Q: What does HISS give for an O vacancy near the interface of amorphous SiO2 on amorphous InGaZnO4 (model 2) (1.2 Å into the amorphous InGaZnO4 from interface 1) (remark: one site in one model; shallow levels aren't counted; the defect moves or rebonds away from this site; a nearby site is lower; a lower structure may be missing)?
A: The equilibrium charge state for EF = E_VBM of a-InGaZnO4 is 2 e and the thermodynamically stable charge state for EF at the a-InGaZnO4 CBM is 0.00 e.